Calculated properties

compound	system	functional	remark	log10 of an upper bound on the high-pressure rate constant in s⁻¹ at 200 °C	log10 of an upper bound on the high-pressure rate constant in s⁻¹ at 300 °C	log10 of an upper bound on the high-pressure rate constant in s⁻¹ at 400 °C
gas-phase reaction Zn(EtCp)2 → Zn(EtCp) + EtCp	-	a collision-limit estimate on CCSD(T)//PBE0-D3(BJ)	not checked against measurements	-8.6	-3.5	0.1
gas-phase reaction GaHCl2 → GaCl2 + H	-	a collision-limit estimate on ωB97M(2)//PBE0-D3(BJ)	not checked against measurements	-19.4	-13.1	-8.7
the gas-phase reaction TaCl(NH2)4 → Ta(NH2)4 + Cl	-	a collision-limit estimate on ωB97M-V//PBE0-D3(BJ)	not checked against measurements	-30.0	-21.8	-16.1
the gas-phase reaction Rh(hfac)(CO)2 → Rh(CO)2 + hfac	hfac: hexafluoroacetylacetonato	a collision-limit estimate on r2SCAN-D4//PBE0-D3(BJ)	not checked against measurements	-26.2	-17.8	-11.9
gas-phase reaction SnCpCl3 → SnCl3 + Cp	-	a collision-limit estimate on PBE0-D3(BJ)	not checked against measurements	-3.4	0.6	3.5
gas-phase reaction AlBr3(SMe2) → AlBr3 + Me2S	-	a collision-limit estimate on r2SCAN-D4//PBE0-D3(BJ)	not checked against measurements	4.7	7.1	8.8
gas-phase reaction Ti(iBu)(NMe2)3 → Ti(NMe2)3 + iBu	-	a collision-limit estimate on ωB97M-V//PBE0-D3(BJ)	not checked against measurements	-7.4	-2.5	0.9
the gas-phase reaction PtF6 → PtF5 + F	-	a collision-limit estimate on ωB97M-V//PBE0-D3(BJ)	not checked against measurements; the functionals disagree widely; spin-orbit coupling is treated only roughly	-1.5	2.0	4.4
gas-phase reaction Ge(NMe2)4 → Ge(NMe2)3 + NMe2	-	a collision-limit estimate on PBE0-D3(BJ)	not checked against measurements	-10.3	-4.8	-1.0
gas-phase reaction Pb(OH)3 → Pb(OH)2 + OH	-	a collision-limit estimate on ωB97M(2)//PBE0-D3(BJ)	not checked against measurements	7.0	8.6	9.8
gas-phase reaction CI4 → CI3 + I	-	a collision-limit estimate on CCSD(T)//PBE0-D3(BJ)	not checked against measurements	0.1	3.2	5.3
the gas-phase reaction Sn(NH2)3(NMe2) → Sn(NH2)2(NMe2) + NH2	-	a collision-limit estimate on CCSD(T)//PBE0-D3(BJ)	not checked against measurements	-14.7	-8.9	-4.8